DFT results

SevenNet-0 (machine-learned potential) gives neutral Liᵢ in ordered Sc₀.₂₅In₀.₂₅Al₀.₅N in P3m1, trigonal (32-atom host supercell, chemical potentials taken from the elemental phases) a formation enthalpy of -0.1 eV. r2SCAN gives neutral V_Ge in Cs₂GeBr₆ in Fm3̄m, cubic (36-atom host supercell, chemical potentials taken from the elemental phases) a formation enthalpy of 5.2 eV.